Simulation summary

| crystal | space group | system | theory | remark | result |
|---|---|---|---|---|---|
| InGaZnO₄ (amorphous, low density, 5.24 g/cm³) | - | O atom (bonded to 1 In, 1 Ga and 2 Zn; 2.61 Å from the defect) at an O vacancy with one H 2.1 Å away (charge -1; as H on metal; the missing O was bonded to 2 Ga and 1 Zn; the metals nearest to the vacant site are Ga at 1.4 Å, Ga at 1.4 Å, Zn at 1.9 Å, Ga at 3.8 Å and In at 3.8 Å) | HSE06 on r2SCAN geometries | such values missed their lab check; a learned potential made the glass; metals trap two of the electrons, and in HSE06 such forms are almost never as stable as charge +1 | ¹⁷O quadrupole coupling C_Q (eQV_zz/h) 2.57 MHz |
| alpha-quartz O₂Si | No. 154 | P-Mg pair (P_Si–Mg_Si), N↑ − N↓ equivalent to 0 μB at q = +1 and 1 μB at q = 0, higher-lying local minimum at q = 0 | HISS | it has rearranged away from the named sites; a lower electronic state was found; one vibration describes it poorly; such values missed their lab check | S (q = +1, from the q = 0 geometry) 57; accepting-mode phonon energy ħΩ for charge state +1, along the +1/0 configuration coordinate 57 meV; S (q = 0, from the q = +1 geometry) 240; accepting-mode phonon energy ħΩ for charge state 0, along the +1/0 configuration coordinate 24 meV |
| gas-phase formation of MoO₂(SiCl₃)I and HI from MoO₂I₂ and SiHCl₃ by silylation | - | - | PBE0-D3(BJ)//ωB97X-D3(BJ) | not checked against measurements | enthalpic barrier at 298 K from infinitely separated reactants along the singlet reaction path 149.8 kJ mol⁻¹ |
| glassy In₂O₃ | - | O atom (bonded to 4 In; 3.42 Å from the defect) at an O vacancy holding one H (charge -1; as H on metal; the missing O was bonded to 3 In; nearest metals In at 1.7 Å, In at 1.9 Å, In at 2.2 Å, In at 3.3 Å and In at 3.7 Å) | r2SCAN meta-GGA | such values missed their lab check; a learned potential made the glass; the structure isn't a minimum in HSE06; it may ionize in a larger cell; metals trap two of the electrons, and in HSE06 such forms are almost never as stable as charge +1 | ¹⁷O quadrupole coupling C_Q (eQV_zz/h) -1.26 MHz; asymmetry ηQ of the quadrupole coupling tensor 0.47 |
| bare Rh(111) surface | - | Ru atom (in C5H5Ru; bonded to 5 C, and to 3 Rh of the surface) of reacted RuCp2 (split into C5H5Ru (on Rh) and C5H5 (on Rh)), coverage = 1.01/nm2 | r2SCAN ΔSCF on r2SCAN+rVV10 geometries | not checked against measurements; other products may be lower; less sure for a transition metal in a compound | core-level Ru 3d5/2 binding-energy shift (relative to Ru bonded to 10 C in gaseous RuCp2, after adding the adsorbate-free surface's work function) -0.94 eV; initial-state part of the Ru 3d5/2 shift (relative to Ru bonded to 10 C in gaseous RuCp2, after adding the adsorbate-free surface's work function) 2.30 eV; final-state (screening) part of the Ru 3d5/2 shift (relative to Ru bonded to 10 C in gaseous RuCp2, after adding the adsorbate-free surface's work function) -3.24 eV |
| InAl3P4 | P-43m | Mg on In's site, an ordered alloy | r2SCAN with HSE06 band edges + a hydrogenic model with r2SCAN's band mass | the host's gap may be too narrow; this method missed its lab check | (0/−) CTL above the VBM 0.14 eV; (0/−) CTL below the CBM 2.26 eV |
| luzonite-type AlAs₄Ga₃ | - | Ga-site Pd (Pd_Ga), ordered alloy, at the chemical-potential limit that minimizes the defect formation energy, μ_Pd = -0.75 eV and μ_Ga = -0.76 eV referenced to the elements | r2SCAN with HSE06 band edges | not checked against measurements | formation energy at the VBM for charge state +1 1.86 eV; formation energy at the VBM for charge state 0 2.19 eV; formation energy at the VBM for charge state -1 2.88 eV; formation energy at the VBM for charge state -2 4.06 eV; formation energy at the VBM for charge state -3 5.88 eV; formation energy with the Fermi level at midgap 2.05 eV |
| an extra Rh atom in amorphous TiO2 | - | charge +1, Fermi level at mid-gap, mean over cells' lowest sites | r2SCAN+rVV10 on r2SCAN geometries | not checked against measurements; a learned potential made the glass | insertion energy relative to bulk Rh 0.39 eV; solution energy with a gas-phase Rh atom as reference -5.40 eV |
| H_i in a-Sn-Zn-O (Sn:Zn = 2:1) | - | site-averaged value | r2SCAN meta-GGA | a learned potential made the glass; not checked against measurements; some of its traps are shallow in r2SCAN, and may ionise in a larger cell | energy of a hydroxyl group with two neighbouring trapped electrons, referenced to the hydride (net charge -1) -0.97 eV |
| amorphous In-Ga oxide (In:Ga = 2:1) | - | O atom (bonded to 2 In and 1 Ga; 3.95 Å from the defect) at interstitial H (charge -1; as a hydroxyl; nearest metals Ga at 2.4 Å, In at 2.5 Å, In at 2.7 Å, In at 2.9 Å and In at 3.0 Å) | r2SCAN meta-GGA | not checked against measurements; a learned potential made the glass; the structure isn't a minimum in HSE06; it may ionize in a larger cell; metals trap two of the electrons, and in HSE06 such forms are almost never as stable as charge +1; without the cell's charged background, about 0.2 eV higher per unit of positive charge; with the core hole its sign may differ | ΔEB(O 1s, initial state) with respect to the pristine-film O average -0.33 eV; initial-state chemical shift of the O 1s XPS binding energy from the same atom's defect-free value 0.15 eV |
| reaction Ir(MeCp)(chd)* → Ir(cyclo[CH2CHCHCHCHCH])(MeCp)* + H* on Ir(111) precovered with 5.6 CO per nm² | - | 1.61 nm² cell, chd: 1,3-cyclohexadiene | harmonic transition-state theory on r2SCAN+rVV10//rev-vdW-DF2 | the same calculation in rev-vdW-DF2 missed its lab check on clean surfaces' barriers; includes a transfer of charge that depends on the cell, and is probably overstated; may be too fast, as any rise to the separated fragments isn't counted | lg(k_fwd/s⁻¹) at 200 °C 12.7; lg(k_fwd/s⁻¹) at 300 °C 12.6; lg(k_fwd/s⁻¹) at 400 °C 12.6 |
| La₂Si₂O₇ with an amorphous structure | - | one N2 molecule, at one cell's bottleneck, in a ring of 2 La, 3 Si and 5 O atoms, centred 0.7 Å from the nearest atom of the undisturbed glass, closest contact N to O 2.47 Å, at the transition state | r2SCAN+rVV10 | a learned potential made the glass; bonds of the glass change | largest harmonic wavenumber of the guest species with the host immobilized 2360 1/cm; 2nd highest guest harmonic frequency in the frozen-host approximation 380 1/cm; 3rd highest harmonic vibrational wavenumber of the guest in the rigid glass 340 1/cm; 4th largest harmonic wavenumber of the guest species with the host immobilized 230 1/cm; 5th largest harmonic wavenumber of the guest species with the host immobilized 150 1/cm |
| β-Ga₂O₃ | No. 12 | Ga-site Ca (Ca_Ga), charge +1, spin 1, on the Ga site with 6 O at a mean 2.00 Å, about C1 symmetry, nucleus: Ca with 6 O at 2.16 to 2.31 Å, part of the defect, 2.31 Å from the atom with the most spin | DD-PBE0 on HSE06 geometries | - | ⁴³Ca nuclear quadrupole coupling constant -3.37 MHz; site spin magnetisation (Voronoi-cell integration) -0.002 electrons |
| amorphous InGaZnO_x (In/Ga/Zn molar ratio 5/1/6) | - | O atom (neighbours Ga at 1.86 Å (which has 3 O), Zn at 1.96 Å (4 O), Zn at 2.02 Å (5 O), Zn at 2.03 Å (5 O); 2.9 Å from the defect) at an O vacancy (charge 0; the missing O was bonded to 1 In, 1 Ga and 2 Zn; nearest metals Ga at 1.4 Å, Zn at 1.6 Å, Zn at 1.7 Å, In at 2.7 Å and Zn at 3.3 Å) | LAK ΔSCF on r2SCAN geometries | not checked against measurements; a learned potential made the glass | core-electron binding energy shift ΔCEBE of O 1s from the O mean in the defect-free film 0.60 eV |
| gas-phase dissociative ionization Ni(OH)(hfac) + e⁻ → Ni(OH) + hfac⁺ (rearranged) + 2 e⁻ | - | hfac: hexafluoroacetylacetonato | PBE0-D3(BJ)//ωB97X-D3(BJ) | not checked against measurements | 0 K thermochemical limit for the reaction 14.45 eV |
| monoclinic HfO2 | P21/c | Al on Hf's site next to W on Hf's site, charge +1 | r2SCAN meta-GGA | - | partial charge q from Bader analysis of one O atom 3.7 Å away from the defect center, the higher in signed value of 2 types there -1.27 e; Bader charge of one Hf atom 4.2 Å from the defect center 2.65 e; Bader charge of one Hf atom 5.2 Å from the defect center 2.66 e |
| wurtzite ZnO | P63mc | Li on Zn's site next to Li on Zn's site, charge -1, spin 1/2, about C1 symmetry, nucleus: O with 3 Zn at 1.93 to 1.94 Å and 1 Li at 1.95 Å, 3.0 Å from the atom with the most spin | r2SCAN on HSE06 geometries | in a test radical the isotropic part was over 25% off the all-electron value | ¹⁷O isotropic hyperfine coupling constant -9.13 MHz; electron–nuclear dipolar coupling constant T for ¹⁷O (A∥ = A_iso + 2T) -9.71 MHz |
| a-Ga-Zn-O (cation ratio Ga:Zn = 1:2) | - | O atom (bonded to 2 Ga and 1 Zn; 3.80 Å from the defect) at an O vacancy with one H 2.6 Å away (charge -1; as H on metal; the missing O was bonded to 4 Zn; the metals nearest to the vacant site are Zn at 1.5 Å, Zn at 1.6 Å, Zn at 1.8 Å, Zn at 2.1 Å and Zn at 3.5 Å) | r2SCAN meta-GGA | not checked against measurements; a learned potential made the glass; metals trap two of the electrons, and in HSE06 such forms are almost never as stable as charge +1; without the cell's charged background, about 0.2 eV higher per unit of positive charge; with the core hole its sign may differ | ΔEB(O 1s, initial state) with respect to the pristine-film O average -0.24 eV; initial-state chemical shift of the O 1s XPS binding energy from the same atom's defect-free value -0.09 eV |
| clean GaN(101̄0) surface | - | ordered monolayer of the sulfonic acid C10H5F17O3S (R-SO3H → RSO3* + H*, R = 1H,1H,2H,2H-perfluorodecyl, H* on a surface anion), molecular coverage 3.04 nm⁻², 1 per periodic cell | rev-vdW-DF2 | this kind of calculation missed its lab check; such changes were mostly too negative | work function change upon coating (vacuum level shift, no band bending) 0.36 eV |
| cubic O₃Sc₂ | No. 206 | N-Al pair (N_O–Al_Sc), lowest-energy structure taken separately for each charge | HSE06 hybrid DFT | not checked against measurements | relaxation volume of the defect with charge +2, electron chemical potential at the VBM -0.3 Å³; relaxation volume in charge state +2 with the Fermi level at the conduction band minimum 2.3 Å³ |
| a-Ga-Zn-O (cation ratio Ga:Zn = 1:1) | - | 10 O atoms (those within 4 Å of the defect) at an O vacancy holding one H (charge +1; as H on metal; the missing O was bonded to 1 Ga and 2 Zn; nearest metals Ga at 1.7 Å, Zn at 2.0 Å, Zn at 2.2 Å, Zn at 2.9 Å and Zn at 3.8 Å) | r2SCAN meta-GGA | not checked against measurements; a learned potential made the glass; without the cell's charged background, about 0.2 eV higher per unit of positive charge | initial-state contribution to the mean oxygen 1s binding-energy shift from the same atoms in the absence of the defect 0.29 eV |
| amorphous InGaZnO_x (In/Ga/Zn molar ratio 2/3/1) | - | O atom (bonded to 1 In and 2 Ga; 3.96 Å from the defect) at an O vacancy holding one H (charge -1; as H on metal; the missing O was bonded to 1 In, 1 Ga and 2 Zn; nearest metals Zn at 1.8 Å, Zn at 1.9 Å, Ga at 2.1 Å, In at 2.4 Å and In at 3.4 Å) | LAK on r2SCAN geometries | such values missed their lab check; a learned potential made the glass; metals trap two of the electrons, and in HSE06 such forms are almost never as stable as charge +1 | ¹⁷O quadrupole coupling C_Q (eQV_zz/h) 5.22 MHz |
| wurtzite Al₀.₆₇Sc₀.₃₃N(0001) capacitor with short-circuited Mo(110) electrodes | - | 8 cation planes thick, ordered alloy with zigzag chains of the rarer cation, bcc Mo strained to fit the film, abrupt single-domain model, with 1/3 N added for each outermost cation at its top interface, polarized toward the top interface | r2SCAN+rVV10 | not checked against measurements; includes any change in the interface's reconstruction | formation energy with respect to the stoichiometric interface and N₂ at 0 K, without corrections -2.19 eV per N added |
| Mo | Im-3m | cleavage through a sheet of Fe on Mo sites in the (100) plane, 2.52 Fe per nm² or 1 per 4 primitive cells of the plane, neutral cell, cut between atomic planes 1.58 Å apart | RPBE on rescaled r2SCAN geometries | the same calculation in r2SCAN missed its lab check; may be of another magnetic state; not fully relaxed | relaxed ΔW_sep per Fe atom (bulk-to-surface E_seg, negative if embrittling) -0.92 eV; relative change in relaxed cleavage energy compared with the pristine crystal -6.1 % |
| hexagonal La₂O₃ | No. 164 | Au diffusing interstitially, path: the lowest for long-range travel within one plane, charge +1 | HSE06 hybrid DFT | a rival form or path lies close; not checked against measurements | migration volume (positive if pressure raises the barrier) -6.0 Å³; dE_m/dε for in-plane biaxial strain, (001) plane (ε > 0 in tension) 28 meV/%; min. dE_m/dε over orientations (uniaxial stress ∥ [100], tensile ε > 0) -8 meV/%; highest change in migration barrier per unit tensile strain over all orientations, uniaxial stress along [100] 29 meV/% |
| W | No. 229 | molybdenum impurity atom on the (110) facet, unreconstructed vicinal (5 4 1̄) surface, steps along [11̄1], terrace width 11.6 Å, one Mo per 8.2 Å of step length, relative to Mo substituting for a surface-layer W atom at the terrace center | RPBE on rescaled PBEsol geometries | not checked against measurements | site energy E_site of an impurity substituting for a host W atom in the step-edge row -0.16 eV; site energy of the solute embedded in the lower terrace in place of a top-layer tungsten atom at the step foot 0.12 eV; E_site (solute adatom attached to the step, μ_W = E_bulk per atom) 0.32 eV; energy of the terrace adatom site, with the extra W atom at its bulk chemical potential 0.84 eV |
| clean tantalum (110) surface | - | ordered monolayer of the alcohol C10H5F17O (R-OH → RO* + ½ H2, R = 1H,1H,2H,2H-perfluorodecyl), molecular coverage 3.26 nm⁻², 1 per periodic cell | rev-vdW-DF2 | - | number of gauche defects in the tails 0 per cell; average number of bonds anchoring the adsorbate to the surface 3 per molecule; mean d(O_mol–Ta_surf) 2.23 angstrom |
| AlN:Li,Ti (2.08 and 4.17 cat%, respectively), layered hexagonal structure with the layers fixed flat | - | stress-free, Al₄₅Ti₂LiN₄₈ SQS supercell, one configuration | r2SCAN+rVV10 | not checked against measurements | ΔE vs. wurtzite (B4) 168.3 meV per formula unit |
| Mo on W's site in free-standing monolayer WS2 (2H) under 4% biaxial tension | - | - | HSE06 hybrid DFT | not checked against measurements | charge-neutral formation energy with respect to bcc molybdenum and bcc tungsten -0.20 eV |
| Si(110), with one H on each top Si atom | - | etch step (*Si)(*SiH)2Si(CH3) + H2O(g) → (*Si)(*SiH)Si(CH3)(OH) + *SiH2 (H2O breaking the Si-Si chain bond), 1.25 nm² cell | transition-state theory on HSE06-D3(BJ)//r2SCAN+rVV10 | r2SCAN+rVV10 missed its lab check on barriers | log10 of the elementary-step rate per free surface site in s⁻¹ from the gas at p = 1 Torr and T = 25 °C -39.4; log10 of the elementary-step rate per free surface site in s⁻¹ from the gas at p = 1 Torr and T = 250 °C -21.7; log10 of the elementary-step rate per free surface site in s⁻¹ from the gas at p = 1 Torr and T = 600 °C -12.1; log10(k/s⁻¹) for barrier crossing from the adsorbed state at 25 °C -33.5; log10(k/s⁻¹) for barrier crossing from the adsorbed state at 250 °C -15.0 |
| clean Cu₂O(111) | - | surface Cu atom (bonded to O, and to C of the adsorbate; 0.7 Å below the adsorbate-free surface's top heavy atom) beside reacted SiMe3Cl (split into C3H9Si (on Cu and O) and Cl (on Cu)), coverage = 0.81/nm2 | r2SCAN ΔSCF on r2SCAN+rVV10 geometries | its lab check passed, but had no case like this; another termination may be more stable; the surface is metastable, as it has a lower form; includes a rearrangement of the slab; other products may be lower; less sure for a transition metal in a compound | EB(Cu 2p3/2) − EB(substrate Cu 2p3/2) 0.38 eV; ΔBE_initial(Cu 2p3/2) vs. substrate peak -0.41 eV; final-state component of the Cu 2p3/2 CLS (referenced to the substrate line) 0.79 eV |
| NiSi | No. 62 | suspended (001)-oriented film, 1.11 nm in thickness,, 16 atomic planes, both sides ending in Si 0.59 Å above the adjacent Ni plane as cut, ordered Cl overlayer adsorbed on the upper side at 5.9 atoms nm⁻², current in the [100] direction at 300 K | RPBE on rescaled r2SCAN geometries | not checked against measurements | width-normalized ballistic conductance 6.32 G₀/nm; ballistic conductance normalised to cross-sectional area 0.433 ×10¹⁵ S/m²; conductance per unit cross section relative to bulk in the ballistic limit 0.679; bulk-normalized conductivity (CRTA, same τ as bulk) 0.414; ballistic conductance normalized to the clean-film value in the same crystallographic direction 1.04 |